| crystal | space group | case | theory | remark | result |
|---|---|---|---|---|---|
| monoclinic ordered Cd0.5Hg0.5Se | Cm | - | LDA | - | highest phonon frequency at q = 0 for the cell used in the calculation 202.4 cm^-1 |
| AlInO2Cl2 | Pmm2 | - | SevenNet-0+D3(BJ) (machine-learned potential) | - | highest phonon frequency at q = 0 for the cell used in the calculation 666.1 cm^-1 |
| orthorhombic CaFe2O3 | Immm | - | MACE-MPA-0 (machine-learned potential) | - | highest phonon frequency at q = 0 for the cell used in the calculation 489.6 cm^-1 |
| PbCd2SeS2 | Cm | - | PET-OMAD-S (machine-learned potential) | - | highest phonon frequency at q = 0 for the cell used in the calculation 283.6 cm^-1 |
| trigonal strontium arsenide | P-3m1 | - | PET-MAD-S 1.6 (machine-learned potential) | doubtful: it relaxed to a cell whose proportions differ from the given one's by over 8% | highest phonon frequency at q = 0 for the cell used in the calculation 171.3 cm^-1 |
| Ba4TeSeH4 | Cmmm | - | r2SCAN | - | highest phonon frequency at q = 0 for the cell used in the calculation 892.9 cm^-1; energy relative to the composition-weighted average of Ba2TeH2 and Ba2SeH2 in their I4/mmm forms 10.94 meV/atom |
| MoPbO4 | P213 | - | HSE06 | - | highest phonon frequency at q = 0 for the cell used in the calculation 965.9 cm^-1 |
| tetragonal BaCa2LaNi | P4/mmm | - | CHGNet 0.3.0 (machine-learned potential) | - | highest phonon frequency at q = 0 for the cell used in the calculation 146.9 cm^-1 |
| monoclinic Mg2Au2Al | C2/m | - | MACE-MPA-0 (machine-learned potential) | - | highest phonon frequency at q = 0 for the cell used in the calculation 340.0 cm^-1 |
| rhombohedral CrFeF6 | R-3 | - | HSE06 | not the ground state | highest phonon frequency at q = 0 for the cell used in the calculation 667.4 cm^-1; max. atomic spin moment ms 4.293 μB; energy relative to the composition-weighted average of CrF3 and FeF3 in their R-3c forms -9.727 meV/atom |
| orthorhombic SrCu3S2O2 | Amm2 | - | MACE-MPA-0 (machine-learned potential) | - | highest phonon frequency at q = 0 for the cell used in the calculation 380.8 cm^-1 |
| tetragonal Na2BaSrAs2 | P-4m2 | - | r2SCAN | - | highest phonon frequency at q = 0 for the cell used in the calculation 178.4 cm^-1; energy relative to the composition-weighted average of NaSrAs and NaBaAs in their F-43m forms 6.025 meV/atom |
| monoclinic RbSnInBr2Cl4 | C2 | - | r2SCAN | - | highest phonon frequency at q = 0 for the cell used in the calculation 241.3 cm^-1 |
| monoclinic ScGaS3 | P21/m | - | rVV10 | - | highest phonon frequency at q = 0 for the cell used in the calculation 382.1 cm^-1 |
| RbNbO3 | P4mm | - | r2SCAN | - | highest phonon frequency at q = 0 for the cell used in the calculation 899.1 cm^-1 |
| triclinic TiGeSn2S4Se4 | P1 | - | r2SCAN+D3(BJ) | - | highest phonon frequency at q = 0 for the cell used in the calculation 421.1 cm^-1; energy relative to the composition-weighted average of GeSnS2Se2 and TiSnS2Se2 in their Cm forms 6.298 meV/atom |
| tetragonal CaClAt | P4/nmm | - | r2SCAN+D3(BJ) | - | highest phonon frequency at q = 0 for the cell used in the calculation 251.0 cm^-1 |
| monoclinic MgFe2O3 | C2/m | at 4.5 GPa | HSE06 | not the ground state; doubtful | highest phonon frequency at q = 0 for the cell used in the calculation 647.0 cm^-1; max. atomic spin moment ms 3.557 μB |
| cubic Ca2TiSnO6 | Fm-3m | - | PBEsol | - | highest phonon frequency at q = 0 for the cell used in the calculation 871.2 cm^-1 |
| monoclinic YTeF | C2/m | - | PBEsol | - | highest phonon frequency at q = 0 for the cell used in the calculation 408.0 cm^-1 |
| monoclinic Mg3ZnSe3Te | Cm | - | HSE06 | - | highest phonon frequency at q = 0 for the cell used in the calculation 311.1 cm^-1; energy relative to the composition-weighted average of Zn4Se3Te and Mg4Se3Te in their Cm forms 7.475 meV/atom |
| monoclinic Cu2ZnSiSeSTe2 | Cm | - | r2SCAN | - | highest phonon frequency at q = 0 for the cell used in the calculation 419.8 cm^-1; energy relative to the composition-weighted average of Cu2ZnSiS2Te2 and Cu2ZnSiSe2Te2 in their Fmm2 forms -1.240 meV/atom |
| NaHCl2 | Pnnm | - | r2SCAN | - | highest phonon frequency at q = 0 for the cell used in the calculation 1011 cm^-1 |
| cubic lanthanum ferrite | Pm-3m | - | PBEsol | doubtful | highest phonon frequency at q = 0 for the cell used in the calculation 632.0 cm^-1 |